{"compound": "the reaction Ru(PhEt)* + O* → Ru(cyclo[C(CHCH3)CHCHCHCHCH])* + OH* on Ru(10-11)", "system": "PhEt: ethylbenzene", "method": "RPBE//rev-vdW-DF2", "remark": "this method puts whole depositions too far uphill", "ΔE_r (each adsorbed species calculated separately) [eV]": 0.57}
{"compound": "dissociation of adsorbed cyclo[CH2CH2CH2CH2CH2CH] into cyclo[CH2CH2CH2CH2CHCH]* and H* on Mo(110)", "method": "optB88-vdW//rev-vdW-DF2", "remark": "not checked against measurements", "ΔE_r (each adsorbed species calculated separately) [eV]": -0.62}